Computed values

With r2SCAN+rVV10, we obtain for the reaction ethanedithiol → C2H5S2* + H* (by S-H scission, opening one of the surface's Si-O bonds; ethanedithiol = 1,2-ethanedithiol) on methyl-functionalized amorphous SiO2 (model of SiOCH) with 2.8 Si-CH3/nm² and 1.4 OH/nm² (1.45 nm² cell) (remark: one patch of a glass that a learned potential made; the slab may have a lower form) a Bader charge of the reacting Si atom at the transition state of 3.26 e, a Bader charge of the reacting O atom at the transition state of -1.57 e, a Bader charge of the reacting S atom at the transition state of -0.52 e and a Bader charge of the reacting H atom at the transition state of 0.44 e. Calculations on a Zn atom (bonded to 6 O; to 4 O without the defect; 3.49 Å from the defect) at an O vacancy (charge 0; the missing O was bonded to 1 In, 1 Ga and 2 Zn; nearest metals In at 1.6 Å, Zn at 1.8 Å, Ga at 2.3 Å, Zn at 2.8 Å and Ga at 3.4 Å) in amorphous InGaZnO4 (cooled at 270 K/ps) with DFT (r2SCAN) (remark: not checked against measurements; a learned potential made the glass; with the core hole its sign may differ) yield an initial-state Zn 1s binding-energy shift (relative to its element's mean in the defect-free film) of -0.36 eV and an initial-state Zn 1s binding-energy shift (relative to the same atom without the defect) of -0.37 eV. With rev-vdW-DF2//r2SCAN+rVV10, we obtain for MoO2Br2 adsorbed on Pt (111), bare (1.07 nm² cell) (remark: this method missed its lab check on desorption; its electronic state is in doubt; the adsorbed molecule has a nearly broken bond) a molecular adsorption energy (negative if bound) of -1.58 eV. Calculations on the step in which adsorbed CH2CCH2 and adsorbed O react to give adsorbed CH2CCH and adsorbed OH on Ru(0001) with optB88-vdW//rev-vdW-DF2 (remark: the same calculation in rev-vdW-DF2 missed its lab check) yield an activation barrier from the separately adsorbed reactants of 1.49 eV. With DD-RSH-CAM, we obtain for the silver interstitial in baddeleyite-type HfO2 a distance from the Ag atom to its nearest neighbour, O (charge +3) of 1.94 Å, a distance from the Ag atom to its nearest neighbour, O (charge +2) of 2.05 Å, a distance from the Ag atom to its nearest neighbour, O (charge +1) of 2.13 Å and a distance from the Ag atom to its nearest neighbour, O (charge -1) of 2.12 Å. Calculations on the band of the Si-H stretch of SiH bonded to three Si (one mode per cell) at the reacting site before the step Cl* + H* → HCl(g) (at the two atoms of one dimer (Si-Cl and Si-H)) on otherwise clean Si(001)-2×1 (2.4 nm² cell) with DFT (PBEsol) (remark: not checked against measurements; rough, from few k-points) yield an infrared intensity (per cell, summed over both in-plane directions) of 18 km/mol. Calculations on the decomposition of surface-bound SiHCl2 to surface-bound SiCl2 and hydrogen adatom on Cu(111) with harmonic transition-state theory on optB88-vdW//rev-vdW-DF2 (remark: the same calculation in rev-vdW-DF2 missed its lab check on barriers) yield a log10 of the forward rate constant in s⁻¹ (200 °C) of 11.0, a log10 of the forward rate constant in s⁻¹ (300 °C) of 11.5, a log10 of the forward rate constant in s⁻¹ (400 °C) of 11.8 and a log10 of the backward rate constant in s⁻¹ (300 °C, per site at unit coverages) of 10.9. Calculations on the reaction MoO2Cl2 → MoOCl2* + O* (dissociative adsorption) on bare Mo(110) facet (1.12 nm² cell) with r2SCAN+rVV10 (remark: other bonds change too) yield a Mo-O distance at the transition state (a bond that the reaction breaks) of 2.03 Å and a lower bound on the transition state's imaginary frequency of 20 cm-1.